Simulation summary

GaO3Y (space group #161) by SevenNet-l3i5 (machine-learned potential) -> G_Hill 61.47 GPa, polycrystalline Young's modulus (Hill) 159.3 GPa, largest normal-mode wavenumber at the simulation cell's Brillouin-zone center 630.7 cm^-1, mixing energy relative to Y2O3 and Ga2O3 in the R-3c structure 11.06 meV atom⁻¹, VRH Poisson's ratio 0.296, aggregate compressional wave velocity VP 6.034 km/s